We ran r2SCAN on CoAl3 (C2/m) and found that its imaginary part of the dielectric constant due to interband transitions at 3 eV is 23 and its imaginary part of the dielectric constant due to interband transitions at 5 eV is 12. When Ti2Pd2Au3 (C2/m) is calculated with r2SCAN, the imaginary part of the dielectric constant due to interband transitions at 3 eV is 17 and the imaginary part of the dielectric constant due to interband transitions at 5 eV is 8.0. When Sc4SbAs2Se (P2/m) is calculated with r2SCAN, the imaginary part of the dielectric constant due to interband transitions at 0.5 eV is 3.2, the imaginary part of the dielectric constant due to interband transitions at 0.75 eV is 4.0, the imaginary part of the dielectric constant due to interband transitions at 1 eV is 6.0, the imaginary part of the dielectric constant due to interband transitions at 1.25 eV is 8.4, the imaginary part of the dielectric constant due to interband transitions at 1.5 eV is 8.9 and the imaginary part of the dielectric constant due to interband transitions at 2 eV is 10. We ran r2SCAN on ErMo6S8 (R-3) and found that its imaginary part of the dielectric constant due to interband transitions at 0.5 eV is 7.8, its imaginary part of the dielectric constant due to interband transitions at 0.75 eV is 3.1, its imaginary part of the dielectric constant due to interband transitions at 1 eV is 2.1, its imaginary part of the dielectric constant due to interband transitions at 1.25 eV is 1.7, its imaginary part of the dielectric constant due to interband transitions at 1.5 eV is 4.3 and its imaginary part of the dielectric constant due to interband transitions at 2 eV is 15. When BaCaCuGe3 (Fmmm) is calculated with r2SCAN, the imaginary part of the dielectric constant due to interband transitions at 3 eV is 11 and the imaginary part of the dielectric constant due to interband transitions at 5 eV is 7.2. We ran r2SCAN on CaMo6S8 (R-3) and found that its imaginary part of the dielectric constant due to interband transitions at 0.5 eV is 13, its imaginary part of the dielectric constant due to interband transitions at 0.75 eV is 5.3, its imaginary part of the dielectric constant due to interband transitions at 1 eV is 4.0, its imaginary part of the dielectric constant due to interband transitions at 1.25 eV is 2.7, its imaginary part of the dielectric constant due to interband transitions at 1.5 eV is 1.6 and its imaginary part of the dielectric constant due to interband transitions at 2 eV is 7.9. When SrNi2In3 (Cmcm) is calculated with r2SCAN, the imaginary part of the dielectric constant due to interband transitions at 3 eV is 13 and the imaginary part of the dielectric constant due to interband transitions at 5 eV is 7.0. When La3Ga2Si4 (C2/m) is calculated with r2SCAN, the imaginary part of the dielectric constant due to interband transitions at 0.5 eV is 57, the imaginary part of the dielectric constant due to interband transitions at 0.75 eV is 37, the imaginary part of the dielectric constant due to interband transitions at 1 eV is 27, the imaginary part of the dielectric constant due to interband transitions at 1.25 eV is 26, the imaginary part of the dielectric constant due to interband transitions at 1.5 eV is 23 and the imaginary part of the dielectric constant due to interband transitions at 2 eV is 16. We ran r2SCAN on Ti2MoC3 (Pnma) and found that its imaginary part of the dielectric constant due to interband transitions at 3 eV is 20 and its imaginary part of the dielectric constant due to interband transitions at 5 eV is 11. When BaMgGaGe2 (I-4m2) is calculated with r2SCAN, the imaginary part of the dielectric constant due to interband transitions at 0.5 eV is 32, the imaginary part of the dielectric constant due to interband transitions at 0.75 eV is 16, the imaginary part of the dielectric constant due to interband transitions at 1 eV is 13, the imaginary part of the dielectric constant due to interband transitions at 1.25 eV is 15, the imaginary part of the dielectric constant due to interband transitions at 1.5 eV is 14 and the imaginary part of the dielectric constant due to interband transitions at 2 eV is 19. When Cu2SbTe (P-6m2) is calculated with r2SCAN, the imaginary part of the dielectric constant due to interband transitions at 0.5 eV is 60, the imaginary part of the dielectric constant due to interband transitions at 0.75 eV is 49, the imaginary part of the dielectric constant due to interband transitions at 1 eV is 47, the imaginary part of the dielectric constant due to interband transitions at 1.25 eV is 22, the imaginary part of the dielectric constant due to interband transitions at 1.5 eV is 17 and the imaginary part of the dielectric constant due to interband transitions at 2 eV is 13. When Cu3Au-type HfPt3 is calculated with r2SCAN, the imaginary part of the dielectric constant due to interband transitions at 0.5 eV is 0.00, the imaginary part of the dielectric constant due to interband transitions at 0.75 eV is 0.07, the imaginary part of the dielectric constant due to interband transitions at 1 eV is 4.1, the imaginary part of the dielectric constant due to interband transitions at 1.25 eV is 14, the imaginary part of the dielectric constant due to interband transitions at 1.5 eV is 23 and the imaginary part of the dielectric constant due to interband transitions at 2 eV is 42. We ran r2SCAN on Y4Mg3Ir (P4/mmm) and found that its imaginary part of the dielectric constant due to interband transitions at 3 eV is 10 and its imaginary part of the dielectric constant due to interband transitions at 5 eV is 6.5. We ran r2SCAN on Sr2Au3Al (Fmmm) and found that its imaginary part of the dielectric constant due to interband transitions at 3 eV is 3.8 and its imaginary part of the dielectric constant due to interband transitions at 5 eV is 5.3. We ran r2SCAN on Y3Rh3Ga8 (Immm) and found that its imaginary part of the dielectric constant due to interband transitions at 0.5 eV is 53, its imaginary part of the dielectric constant due to interband transitions at 0.75 eV is 44, its imaginary part of the dielectric constant due to interband transitions at 1 eV is 35, its imaginary part of the dielectric constant due to interband transitions at 1.25 eV is 25, its imaginary part of the dielectric constant due to interband transitions at 1.5 eV is 22 and its imaginary part of the dielectric constant due to interband transitions at 2 eV is 21. We ran r2SCAN on Y2AgGa8 (P4/mmm) and found that its imaginary part of the dielectric constant due to interband transitions at 3 eV is 14 and its imaginary part of the dielectric constant due to interband transitions at 5 eV is 5.7. When Ca2Ni3AlAs4 (P-4m2) is calculated with r2SCAN, the imaginary part of the dielectric constant due to interband transitions at 0.5 eV is 43, the imaginary part of the dielectric constant due to interband transitions at 0.75 eV is 19, the imaginary part of the dielectric constant due to interband transitions at 1 eV is 17, the imaginary part of the dielectric constant due to interband transitions at 1.25 eV is 8.9, the imaginary part of the dielectric constant due to interband transitions at 1.5 eV is 8.0 and the imaginary part of the dielectric constant due to interband transitions at 2 eV is 10. We ran r2SCAN on Sc2MnPtC (P4/mmm) and found that its imaginary part of the dielectric constant due to interband transitions at 0.5 eV is 47, its imaginary part of the dielectric constant due to interband transitions at 0.75 eV is 39, its imaginary part of the dielectric constant due to interband transitions at 1 eV is 27, its imaginary part of the dielectric constant due to interband transitions at 1.25 eV is 19, its imaginary part of the dielectric constant due to interband transitions at 1.5 eV is 14 and its imaginary part of the dielectric constant due to interband transitions at 2 eV is 10. When BaIrAl2 (R-3m) is calculated with r2SCAN, the imaginary part of the dielectric constant due to interband transitions at 0.5 eV is 12, the imaginary part of the dielectric constant due to interband transitions at 0.75 eV is 14, the imaginary part of the dielectric constant due to interband transitions at 1 eV is 12, the imaginary part of the dielectric constant due to interband transitions at 1.25 eV is 20, the imaginary part of the dielectric constant due to interband transitions at 1.5 eV is 13 and the imaginary part of the dielectric constant due to interband transitions at 2 eV is 10. We ran r2SCAN on HfCo3B2 (P6/mmm) and found that its imaginary part of the dielectric constant due to interband transitions at 3 eV is 13 and its imaginary part of the dielectric constant due to interband transitions at 5 eV is 8.6. We ran r2SCAN on Ca3Zn4Ga2 (C2/m) and found that its imaginary part of the dielectric constant due to interband transitions at 0.5 eV is 77, its imaginary part of the dielectric constant due to interband transitions at 0.75 eV is 49, its imaginary part of the dielectric constant due to interband transitions at 1 eV is 38, its imaginary part of the dielectric constant due to interband transitions at 1.25 eV is 29, its imaginary part of the dielectric constant due to interband transitions at 1.5 eV is 25 and its imaginary part of the dielectric constant due to interband transitions at 2 eV is 17. We ran r2SCAN on TaV4Ru5 (P4/mmm) and found that its imaginary part of the dielectric constant due to interband transitions at 0.5 eV is 93, its imaginary part of the dielectric constant due to interband transitions at 0.75 eV is 52, its imaginary part of the dielectric constant due to interband transitions at 1 eV is 34, its imaginary part of the dielectric constant due to interband transitions at 1.25 eV is 31, its imaginary part of the dielectric constant due to interband transitions at 1.5 eV is 35 and its imaginary part of the dielectric constant due to interband transitions at 2 eV is 37. We ran r2SCAN+rVV10 on La8As4PS3 (R-3m) and found that its imaginary part of the dielectric constant due to interband transitions at 0.5 eV is 2.0, its imaginary part of the dielectric constant due to interband transitions at 0.75 eV is 0.79, its imaginary part of the dielectric constant due to interband transitions at 1 eV is 0.40, its imaginary part of the dielectric constant due to interband transitions at 1.25 eV is 0.26, its imaginary part of the dielectric constant due to interband transitions at 1.5 eV is 0.28 and its imaginary part of the dielectric constant due to interband transitions at 2 eV is 3.3. We ran r2SCAN on Ag4Au8Si (Pmm2) and found that its imaginary part of the dielectric constant due to interband transitions at 3 eV is 5.9 and its imaginary part of the dielectric constant due to interband transitions at 5 eV is 4.7. We ran r2SCAN on Y2Co3Ge (P63/mmc) and found that its imaginary part of the dielectric constant due to interband transitions at 0.5 eV is 31, its imaginary part of the dielectric constant due to interband transitions at 0.75 eV is 38, its imaginary part of the dielectric constant due to interband transitions at 1 eV is 35, its imaginary part of the dielectric constant due to interband transitions at 1.25 eV is 33, its imaginary part of the dielectric constant due to interband transitions at 1.5 eV is 32 and its imaginary part of the dielectric constant due to interband transitions at 2 eV is 24. We ran r2SCAN on ordered Ba0.5Ca0.5Zn2 (Immm) and found that its imaginary part of the dielectric constant due to interband transitions at 0.5 eV is 91, its imaginary part of the dielectric constant due to interband transitions at 0.75 eV is 40, its imaginary part of the dielectric constant due to interband transitions at 1 eV is 31, its imaginary part of the dielectric constant due to interband transitions at 1.25 eV is 30, its imaginary part of the dielectric constant due to interband transitions at 1.5 eV is 20 and its imaginary part of the dielectric constant due to interband transitions at 2 eV is 7.9. We ran r2SCAN on Li4RhPdTl2 (P-4m2) and found that its imaginary part of the dielectric constant due to interband transitions at 0.5 eV is 69, its imaginary part of the dielectric constant due to interband transitions at 0.75 eV is 51, its imaginary part of the dielectric constant due to interband transitions at 1 eV is 36, its imaginary part of the dielectric constant due to interband transitions at 1.25 eV is 14, its imaginary part of the dielectric constant due to interband transitions at 1.5 eV is 11 and its imaginary part of the dielectric constant due to interband transitions at 2 eV is 8.8. We ran r2SCAN on Sc2AgAu3 (P4mm) and found that its imaginary part of the dielectric constant due to interband transitions at 3 eV is 9.0 and its imaginary part of the dielectric constant due to interband transitions at 5 eV is 9.0. We ran r2SCAN on Hf3Pd7 (C2/m) and found that its imaginary part of the dielectric constant due to interband transitions at 3 eV is 21 and its imaginary part of the dielectric constant due to interband transitions at 5 eV is 12. We ran r2SCAN on BaMg4Au4 (P42/nmc) and found that its imaginary part of the dielectric constant due to interband transitions at 0.5 eV is 96, its imaginary part of the dielectric constant due to interband transitions at 0.75 eV is 59, its imaginary part of the dielectric constant due to interband transitions at 1 eV is 39, its imaginary part of the dielectric constant due to interband transitions at 1.25 eV is 27, its imaginary part of the dielectric constant due to interband transitions at 1.5 eV is 23 and its imaginary part of the dielectric constant due to interband transitions at 2 eV is 13. When LiMgGa4 (P-6m2) is calculated with r2SCAN, the imaginary part of the dielectric constant due to interband transitions at 3 eV is 29 and the imaginary part of the dielectric constant due to interband transitions at 5 eV is 4.4. We ran r2SCAN on LaRhCuSn2 (P4/nmm) and found that its imaginary part of the dielectric constant due to interband transitions at 3 eV is 9.4 and its imaginary part of the dielectric constant due to interband transitions at 5 eV is 8.0.